Calculated properties

1. Ge(100)-(2×1) passivated with one H per dimer atom (two per dimer) at an adsorbed HCl coverage of 4.7 per nm², removal of one surface atom as GeCl2(g), 1.28 nm² surface cell: rev-vdW-DF2//r2SCAN+rVV10 (remark: not checked against measurements; a rebuilt layer, which a real surface needn't reach; an upper bound) energy required for removal at the least strongly held site found, any ligands being taken from the surface 0.76 eV
2. H/GaAs(110) with 11.8 H atoms nm⁻² adsorbed on the originally clean surface, removal of one surface atom as GaH3(g), 1.35 nm² surface cell: RPBE//r2SCAN+rVV10 (remark: not checked against measurements; a rebuilt layer, which a real surface needn't reach; an upper bound) energy required for removal at the least strongly held site found, any ligands being taken from the surface 1.76 eV
3. initially clean Si(111)-(2×2) adatom–rest-atom surface after adsorption of 5.2 Br atoms per nm², removal of one surface atom as SiBr(g), 1.53 nm² surface cell: rev-vdW-DF2//r2SCAN+rVV10 (remark: not checked against measurements; a rebuilt layer, which a real surface needn't reach; an upper bound) energy required for removal at the least strongly held site found, any ligands being taken from the surface 3.41 eV
4. bare SrO-terminated tetragonal SrTiO3(001) after adsorption of 14.9 HF per nm², removal of one surface atom as TiF4(g), 1.21 nm² surface cell: HSE06//r2SCAN+rVV10 (remark: not checked against measurements; a rebuilt layer, which a real surface needn't reach; an upper bound) energy required for removal at the least strongly held site found, any ligands being taken from the surface 4.92 eV
5. initially bare Si0.5Ge0.5(100), with buckled dimers (p(2×2)), after adsorbing 3.3 O per nm², removal of one surface atom as SiO(g), 1.23 nm² cell: r2SCAN+rVV10 (remark: not checked against measurements; a rebuilt layer, which a real surface needn't reach; an upper bound; one random arrangement of the alloy) energy required for removal at the least strongly held site found, any ligands being taken from the surface 3.73 eV
6. Rh(100) slab, initially bare, with S surface coverage of 13.9 atoms per square nanometre, removal of one surface atom as Rh(g), 1.15 nm² surface cell: rev-vdW-DF2//r2SCAN+rVV10 (remark: not checked against measurements; a rebuilt layer, which a real surface needn't reach; an upper bound; r2SCAN+rVV10's magnetism here may be an artefact) energy required for removal at the least strongly held site found, any ligands being taken from the surface 6.53 eV
7. hydroxylated (001)-oriented monoclinic ZrO2 with 7.5 bridging OH nm⁻², plus 7.5 adsorbed HCl nm⁻², removal of one surface atom as H2O(g), 1.07 nm² surface cell: HSE06//r2SCAN+rVV10 (remark: not checked against measurements; a rebuilt layer, which a real surface needn't reach; an upper bound) energy required for removal at the least strongly held site found, any ligands being taken from the surface 1.13 eV
8. O/InP(110) with 2.0 O atoms nm⁻² adsorbed on the originally clean surface, removal of one surface atom as PO(g), 1.47 nm² surface cell: r2SCAN+rVV10 (remark: not checked against measurements; a rebuilt layer, which a real surface needn't reach; an upper bound) energy required for removal at the least strongly held site found, any ligands being taken from the surface 5.27 eV
9. initially bare Au(100), after adsorbing 5.9 Cl per nm², removal of one surface atom as Au(g), 1.34 nm² cell: RPBE//r2SCAN+rVV10 (remark: not checked against measurements; an upper bound) energy required for removal at the least strongly held site found, any ligands being taken from the surface 2.59 eV
10. rearranged form of fluorinated hexagonal La2O3(0001), with F, after adsorbing 0.8 HF per nm², removal of one surface atom as LaF3(g), 1.20 nm² cell: rev-vdW-DF2//r2SCAN+rVV10 (remark: not checked against measurements; a rebuilt layer, which a real surface needn't reach; an upper bound) energy required for removal at the least strongly held site found, any ligands being taken from the surface 5.92 eV
11. MgO(111) pre-hydroxylated to 13.1 bridging OH per nm², with 2.2 HCl per nm² subsequently adsorbed, removal of one surface atom as H2O(g), 0.92 nm² surface cell: rev-vdW-DF2//r2SCAN+rVV10 (remark: not checked against measurements; an upper bound) energy required for removal at the least strongly held site found, any ligands being taken from the surface 0.87 eV
12. AlN(0001) with 1.0 × 10¹⁴ HCl/cm² adsorbed on an initial termination of 75% Al–OH and 25% Al–H2O, removal of one surface atom as NH3(g), 1.00 nm² surface cell: r2SCAN+rVV10 (remark: not checked against measurements; a rebuilt layer, which a real surface needn't reach; an upper bound; the polar slab has an unscreened field; the starting surface has a lower form) energy required for removal at the least strongly held site found, any ligands being taken from the surface 1.08 eV